DFT results

PBEsol gives TaAs2 [#181] a cell parameter a of 4.832 Å, a unit-cell edge length c of 7.292 Å, a mass density of 11.18 g/cm3 and a mean nearest-neighbour distance of 2.770 Å. Experimentally, TaAs2 (NbAs2 type, C2/m) has a density of 10.34 g/cm³ (X-ray density, X-ray diffraction).
PBEsol predicts that Ra2LaSbO6 [R-3] (-0.75% uniaxial strain along [11-20]) has a cell parameter a of 6.148 Å, a unit-cell edge length c of 15.07 Å, a mass density of 8.207 g/cm3, a mean nearest-neighbour distance of 2.226 Å, a minimum first-shell distance around Ra of 2.936 Å and a longest Ra bond length in the first coordination shell of 3.221 Å.
r2SCAN gives Mg3In2O6 [#160] a cell parameter a of 3.428 Å, a unit-cell edge length c of 41.32 Å, a mass density of 4.722 g/cm3 and a mean nearest-neighbour distance of 2.001 Å.
HSE06 gives Be2Hg2STe3 [#25] (biaxial ε∥ = -2%, (001) plane) a cell parameter a of 4.020 Å, a unit-cell parameter b of 4.084 Å, a unit-cell edge length c of 12.41 Å, a mass density of 6.796 g/cm3, a mean nearest-neighbour distance of 2.494 Å and a minimum first-shell distance around Hg of 2.574 Å.